First-principles data

At the r²SCAN level, a Zn atom (bonded to 4 O; to 5 O without the defect; 3.46 Å from the defect) at an O vacancy (charge +2; the missing O was bonded to 2 In and 1 Zn; nearest metals In at 2.0 Å, In at 2.1 Å, Zn at 2.8 Å, Zn at 3.5 Å and Ga at 3.6 Å) in amorphous InGaZnO4 (remark: such values missed their lab check; a learned potential made the glass; includes a lasting rearrangement of the glass) shows a quadrupole coupling C_Q of ⁶⁷Zn of -26.6 MHz and a field-gradient asymmetry η of 0.60.